According to r2SCAN+SOC, the (11-20) surface of Zr2AlC (space group R-3m) (6.6 Å film) has a work function of 3.07 eV.

According to HSE, a (100) slab of In2Au2Ca (thickness: approx. 9 Å, indexing: ordered cell, substitution: Ge for outermost In) has a calculated band gap of 0.00 eV.

At the PET-OMat-S (machine-learned potential) level, the AgMgCl3(10-10) surface (space group P-31m) (17.0-Å-thick slab) shows a surface energy γ of 0.17 J/m2.

According to rVV10, a 2D sheet of InSbSe (space group Pm) (2L) (remark: doubtful) has an E_vac − E_VBM of 4.65 eV.

According to GGA-PBEsol, Cd5HgSe4Te2 (space group P3m1) has a calculated occupied-unoccupied gap of 0.000 eV.

At the GGA-PBEsol level, a neutral copper-site vacancy (V_Cu) (next to 8 Cu and 2 Si) in Cu11CaSi (space group P-1) (26 atoms/cell) shows a density of states within about 0.4 eV of the Fermi energy of 0.342 states/eV per atom.

At the GGA-PBEsol level, YLu7N4Bi4 (space group I-42m) shows a ΔH_f of -1.31 eV atom⁻¹.

According to r²SCAN, Ba4GeTeBr2 (space group P2/m) has an incompressibility of 22 GPa.

At the r2SCAN+rVV10 level, Co2FeHf3 (space group P-3m1) shows a density of states within about 0.4 eV of the Fermi energy of 0.441 states/eV per atom, a spin polarization near E_F of 50.94 % and a maximum site-projected spin moment of 1.343 μ_B.

At the PBEsol+DMFT level, MnAgNaTe2 (space group P3m1) (remark: not the ground state) shows a largest paramagnetic-state d-shell local moment at long times of 4.816 μ_B and a maximum instantaneous local moment of a d shell of 4.835 μ_B.

At the r2SCAN+D3(BJ) level, a neutral zirconium-on-hafnium antisite defect (Zr_Hf) (site 1 of 6) in Zr2Hf6C3N5 (space group Cm) (48-atom cell, μ_i = μ_i(pure element)) (remark: doubtful: it includes the strain energy of another functional's geometry) shows a defect formation energy of -0.18 eV.

At the r²SCAN level, the (10-10) surface of Fe2Co2PtNi (space group P-3m1) (3.5 Å film) shows a work function of 4.15 eV.

At the r²SCAN level, tantalum on the molybdenum site (Ta_Mo) in ZrMo2O8 (zirconium molybdate) (space group C2/c) (1/8 substitution) shows a unit-cell parameter a of 11.60 angstrom, a b-axis lattice constant of 7.801 angstrom, a lattice parameter c of 7.510 angstrom, a ⟨d⟩ from the doped site to its 5 NNs of 1.954 angstrom and a volume change per atom of -0.275 %.

At the r²SCAN level, VCo6Ge6 (space group P6/mmm) shows a net magnetic moment μ of 0.62 μ_B/atom.

According to r²SCAN, the IrFe2(100) surface (space group C2/m) (12.5-Å-thick slab) has a surface energy γ of 2.82 J/m2.

At the N12 level, W2AgYO8 (space group C2/m) shows a calculated widest band gap in the vicinity of the Fermi level of 3.069 eV and a calculated occupied-unoccupied gap of 3.069 eV.